{"compound": "amorphous InGaZnO4 of low density (4.75 g/cm³)", "system": "O atom (neighbours Ga at 1.83 Å (which has 4 O), Zn at 1.98 Å (4 O), In at 2.18 Å (3 O); 3.72 Å from the defect) at an O vacancy (charge 0; the missing O was bonded to 3 In; nearest metals In at 1.9 Å, In at 2.0 Å, In at 3.0 Å, Zn at 3.3 Å and In at 3.6 Å), 1 eV broadening, energy scale calibrated to ZnO's measured peak", "method": "r²SCAN with half a core hole", "remark": "not checked against measurements; a learned potential made the glass", "maximum cross-section σ_max of the 1st of 4 O K-edge absorption peaks [Mb]": 1.05, "maximum cross-section σ_max of O K-edge absorption peak 2 of 4 [Mb]": 0.99, "O K-edge XANES intensity at the top of peak 3 of 4 (as a cross section) [Mb]": 0.76, "oxygen K-edge X-ray absorption cross section at peak 4 of 4 [Mb]": 0.61}
{"compound": "a-In–Ga–Zn–O with cation ratio In:Ga:Zn = 2:1:2", "system": "O atom (neighbours Ga at 1.93 Å (which has 5 O), Zn at 1.98 Å (5 O), Zn at 2.00 Å (4 O), In at 2.13 Å (6 O)), defect-free, melt-quenched sample 2, broadened by 1 eV, energy scale aligned to the experimental peak of ZnO", "method": "r²SCAN with a full core hole", "remark": "not checked against measurements; a learned potential made the glass", "maximum cross-section σ_max of the 1st of 3 O K-edge absorption peaks [Mb]": 1.11, "maximum cross-section σ_max of O K-edge absorption peak 2 of 3 [Mb]": 0.82, "O K-edge XANES intensity at the top of peak 3 of 3 (as a cross section) [Mb]": 0.69}
{"compound": "amorphous InGaO_x (In/Ga = 3/1)", "system": "O atom (of a hydroxyl; neighbours In at 2.18 Å (which has 6 O), In at 2.21 Å (5 O), In at 2.24 Å (6 O); H at 0.988 Å; 0.99 Å from the defect) at interstitial H (charge +1; as a hydroxyl; nearest metals In at 2.5 Å, In at 2.6 Å, In at 2.8 Å, In at 2.9 Å and In at 2.9 Å), smeared by 1 eV, energy axis anchored to the peak position measured for ZnO", "method": "r²SCAN with half a core hole", "remark": "not checked against measurements; a learned potential made the glass", "maximum cross-section σ_max of the 1st of 2 O K-edge absorption peaks [Mb]": 1.04, "maximum cross-section σ_max of O K-edge absorption peak 2 of 2 [Mb]": 1.28}
{"compound": "a-In–Ga–Zn–O with cation ratio In:Ga:Zn = 1:2:1", "system": "O atom (neighbours Ga at 1.85 Å (which has 4 O), Ga at 1.86 Å (4 O), Ga at 2.01 Å (6 O)), defect-free, melt-quenched sample 3, broadened by 1 eV, energy scale aligned to the experimental peak of ZnO", "method": "LAK with a full core hole on r²SCAN geometries", "remark": "not checked against measurements; a learned potential made the glass", "maximum cross-section σ_max of the 1st of 3 O K-edge absorption peaks [Mb]": 1.26, "maximum cross-section σ_max of O K-edge absorption peak 2 of 3 [Mb]": 0.58, "O K-edge XANES intensity at the top of peak 3 of 3 (as a cross section) [Mb]": 0.49}
{"compound": "a-In–Ga–Zn–O with cation ratio In:Ga:Zn = 1:1:4", "system": "O atom (neighbours Zn at 2.08 Å (which has 4 O), Zn at 2.12 Å (5 O), In at 2.15 Å (6 O), In at 2.18 Å (6 O)), defect-free, melt-quenched sample 2, broadened by 1 eV, energy scale aligned to the experimental peak of ZnO", "method": "LAK with a full core hole on r²SCAN geometries", "remark": "not checked against measurements; a learned potential made the glass", "maximum cross-section σ_max of the 1st of 3 O K-edge absorption peaks [Mb]": 1.01, "maximum cross-section σ_max of O K-edge absorption peak 2 of 3 [Mb]": 0.62, "O K-edge XANES intensity at the top of peak 3 of 3 (as a cross section) [Mb]": 0.66}
{"compound": "amorphous InZnO_x (In/Zn = 1/1)", "system": "O atom (neighbours In at 2.05 Å (which has 5 O), In at 2.05 Å (5 O), In at 2.08 Å (6 O)), defect-free, melt-quenched sample 2, broadened by 1 eV, energy scale aligned to the experimental peak of ZnO", "method": "r²SCAN with half a core hole", "remark": "not checked against measurements; a learned potential made the glass", "maximum cross-section σ_max of the 1st of 2 O K-edge absorption peaks [Mb]": 1.08, "maximum cross-section σ_max of O K-edge absorption peak 2 of 2 [Mb]": 0.44}
{"compound": "a-In–Ga–Zn–O with cation ratio In:Ga:Zn = 4:2:3", "system": "O atom (neighbours Ga at 1.84 Å (which has 4 O), In at 2.10 Å (5 O), In at 2.13 Å (5 O)), defect-free, melt-quenched sample 2, broadened by 1 eV, energy scale aligned to the experimental peak of ZnO", "method": "r²SCAN with a full core hole", "remark": "not checked against measurements; a learned potential made the glass", "maximum cross-section σ_max of the 1st of 2 O K-edge absorption peaks [Mb]": 0.75, "maximum cross-section σ_max of O K-edge absorption peak 2 of 2 [Mb]": 0.91}
{"compound": "amorphous In-Ga-Zn oxide (In:Ga:Zn = 5:1:3)", "system": "O atom (neighbours In at 2.03 Å (which has 6 O), In at 2.08 Å (6 O), Zn at 2.11 Å (5 O), In at 2.27 Å (6 O)), defect-free, quenched sample 2, 1 eV broadening, energy scale calibrated to ZnO's measured peak", "method": "LAK with a full core hole on r²SCAN geometries", "remark": "not checked against measurements; a learned potential made the glass", "maximum cross-section σ_max of the 1st of 4 O K-edge absorption peaks [Mb]": 1.01, "maximum cross-section σ_max of O K-edge absorption peak 2 of 4 [Mb]": 0.75, "O K-edge XANES intensity at the top of peak 3 of 4 (as a cross section) [Mb]": 0.57, "oxygen K-edge X-ray absorption cross section at peak 4 of 4 [Mb]": 0.59}